Simulation summary

At the DFT (r2SCAN) level, NiPtSb4 (P2/m) shows a CIE 1976 lightness of 81, a CIELAB a* of 1, a CIELAB yellow-blue coordinate b* of -3 and a C* (CIELAB color) of 3.

According to DFT (r2SCAN), Mg6PdPt (R-3m) has an imaginary part of the dielectric constant due to interband transitions at 0.5 eV of 53, an imaginary part of the dielectric constant due to interband transitions at 0.75 eV of 33, an imaginary part of the dielectric constant due to interband transitions at 1 eV of 13, an imaginary part of the dielectric constant due to interband transitions at 1.25 eV of 6.1, an imaginary part of the dielectric constant due to interband transitions at 1.5 eV of 4.1 and an imaginary part of the dielectric constant due to interband transitions at 2 eV of 8.3.

According to r2SCAN+U, ScMoO4 (Pbcn) has an effective mass of electrons of 2.40 m_e.

According to r2SCAN+U, Rb2TlCrF6 (Fm-3m) has an E_f of -2.87 eV/atom.

According to DFT (r2SCAN), W2MoMnB4 (Pmm2) has an imaginary part of the dielectric constant due to interband transitions at 3 eV of 14 and an imaginary part of the dielectric constant due to interband transitions at 5 eV of 14.

At the DFT (r2SCAN) level, MgZrPdCu (F-43m) shows an imaginary part of the dielectric constant due to interband transitions at 3 eV of 9.1 and an imaginary part of the dielectric constant due to interband transitions at 5 eV of 9.8.

According to DFT (r2SCAN), Mg8Pd2Au (Immm) has a reflectance dip wavelength of 580 nm and a R_min at the reflectivity dip of 59 %.

According to r2SCAN+rVV10, BaZnSe2 (P42/m) has a distance to the convex hull of 150 meV per atom, a cohesive energy of 3.80 eV/atom and a ρ_calc of 4.30 g/cm³.

According to DFT (r2SCAN), MgPdAs (F-43m) has a reflectance dip wavelength of 540 nm and a R_min at the reflectivity dip of 12 %.

According to DFT (r2SCAN), Hf2Ni9Sb (P4/mmm) has an E_f of -0.35 eV/atom.

At the DFT (r2SCAN) level, Ag5(SeO4)F2 (Amm2) shows a plasma frequency of 2.76 eV, a vF,rms of 7.84 ×10⁵ m/s, a ρ0λ product of 50.9 ×10⁻¹⁶ Ω m², a ħω_p,min of 1.67 eV, a maximum plasma frequency of 3.39 eV and a ρ × λ (best axis) of 35.6 ×10⁻¹⁶ Ω m².

At the DFT (r2SCAN) level, Hf2TiIr3 (Immm) shows a bulk resistivity times mean free path along the axis where the product is largest of 37.4 ×10⁻¹⁶ Ω m².

According to r2SCAN+rVV10, BiPSe4 (C2/c) has a bismuth 6s occupation number per atom of 2.0, a normalized first moment of the occupied Bi 6s projected density of states about the VBM of -10.44 eV, a bismuth 6p occupation number per atom of 2.3, a phosphorus 3p occupation number per atom of 2.9, a selenium 4p occupation number per atom of 4.4 and a normalized first moment of the occupied Se 4p projected density of states about the VBM of -2.26 eV.

According to r2SCAN+rVV10, Ba2GaGeAs (P21/m) has a G of 10.6 GPa, a Young's modulus of elasticity of 28.2 GPa, a negative ratio of transverse to axial strain of 0.32, a ρ_calc of 4.93 g/cm³, a bulk modulus −V(∂P/∂V) of 22.2 GPa and an A^U of 10.

At the DFT (r2SCAN) level, Zn4P6N12S (I-43m) shows a P–N nearest-neighbor distance of 1.63 angstrom, a Zn–N nearest-neighbor distance of 2.02 angstrom and a Zn–S nearest-neighbor distance of 2.35 angstrom.

At the DFT (r2SCAN) level, GdBi2AuO6 (P2/m) shows a VB1–VB2 splitting in the spin channel of the VBM of 0.49 eV.